Computed values

PBE gives hcp Pd (remark: without LO-TO splitting) a top zone-centre optical mode of 205 cm⁻¹.

optB88-vdW gives cubic YPtBi (F4̄3m, cubic) (+2% uniaxial strain along [111]) (remark: without LO-TO splitting) a top zone-centre optical mode of 153 cm⁻¹.